compound & case & method & remark & result \\
\hline
α-AlF3(01-12) at its fivefold site & reaction Al(SCH3)2* + F* + CH3SH(g) → Al(SCH3)3* + HF(g) at a top Al atom (originally bonded to 5 F), 1.92 nm² cell & RPBE//r²SCAN+rVV10 & not checked against measurements; a state may be metastable & ΔE of ligand uptake 1.96 eV \\
single Cl atom inserted into amorphous Ti$_{42}$Si$_8$N$_{50}$ & in one cell, at the most stable site, with nearby atoms Ti 2.45, Ti 2.50, Ti 2.56, Ti 2.60, N 2.78, Si 2.81 Å away, without zero-point energy & r2SCAN & not checked against measurements; a most stable site has a host atom moved to another place, and a lower one may have been missed; a learned potential made the glass & lowest site solution energy per atom referenced to gaseous Cl$_2$ -2.10 eV \\